orthorhombic Zn$_2$PN$_3$ (Cmc2$_1$, #36)
functional: the study of doping limits (r2SCAN, against HSE06's band edges)
n-type doping limit below the conduction-band bottom: 0.739 eV
p-type doping limit above the valence-band top: 0.47 eV

ZnGa$_2$O$_4$ spinel
functional: the study of doping limits (r2SCAN, against HSE06's band edges)
n-type doping limit below the conduction-band bottom: -0.41 eV
p-type doping limit above the valence-band top: 2.05 eV

GaAl3Sb4 (P-43m)
functional: the study of doping limits (r2SCAN+rVV10, against HSE06's band edges)
n-type doping limit below the conduction-band bottom: -0.39 eV
p-type doping limit above the valence-band top: -0.55 eV
lower doping limit: -0.55 eV

orthorhombic SiSe (Cmc2$_1$, #36)
functional: the study of doping limits (r2SCAN+rVV10, against HSE06's band edges)
n-type doping limit below the conduction-band bottom: -0.31 eV
p-type doping limit above the valence-band top: -1.34 eV
lower doping limit: -1.34 eV

orthorhombic Ba$_2$La$_2$Se$_5$ (Cmce, #64)
functional: the study of doping limits (r2SCAN+rVV10, against HSE06's band edges)
n-type doping limit below the conduction-band bottom: -0.444 eV
p-type doping limit above the valence-band top: 0.69 eV

triclinic Ga$_{27}$As$_{26}$N (P1, #1)
functional: the study of doping limits (r2SCAN, against HSE06's band edges)
n-type doping limit below the conduction-band bottom: 0.01 eV
p-type doping limit above the valence-band top: -0.55 eV

trigonal AlSiCN (P3m1, #156)
functional: the study of doping limits (r2SCAN+rVV10, against HSE06's band edges)
n-type doping limit below the conduction-band bottom: 0.70 eV
p-type doping limit above the valence-band top: 0.71 eV
higher doping limit: 0.71 eV

ZrGe2O6 (P-31m)
functional: the study of doping limits (r2SCAN, against HSE06's band edges)
n-type doping limit below the conduction-band bottom: 0.83 eV
p-type doping limit above the valence-band top: 1.48 eV
lower doping limit: 0.83 eV

cubic Mg$_3$ZnS$_4$ (P-43m, #215)
functional: the study of doping limits (r2SCAN, against HSE06's band edges)
n-type doping limit below the conduction-band bottom: 0.00 eV
p-type doping limit above the valence-band top: 0.39 eV

ScGaTe3 (Cmc21)
functional: the study of doping limits (r2SCAN+rVV10, against HSE06's band edges)
n-type doping limit below the conduction-band bottom: -0.10 eV
p-type doping limit above the valence-band top: -0.38 eV

AgBi2S3Cl (P21/m)
functional: the study of doping limits (r2SCAN+rVV10, against HSE06's band edges)
n-type doping limit below the conduction-band bottom: 0.25 eV

spinel Y$_2$CdSe$_4$
functional: the study of doping limits (r2SCAN+rVV10, against HSE06's band edges)
n-type doping limit below the conduction-band bottom: -0.807 eV
p-type doping limit above the valence-band top: 0.37 eV